Task: estimate the the relaxation of a second structure type (r2SCAN) result for the iridium silicide IrSi2 (Fm-3m, no. 225).
Answer: DFT bandgap difference (rutile-type minus original structure) 0.00 eV and (V_rutile − V_initial)/V_initial 19.9 %